| Formula | Space group | System | Functional | Calculated band-gap energy [eV] | lab value |
|---|---|---|---|---|---|
| fluorite CdF2 | Fm-3m | at 8 GPa | GW (G₀W₀@PBE) | 5.71 | CdF2 (Fm-3m) at ambient pressure: band gap = 8.0 eV (approximate value) |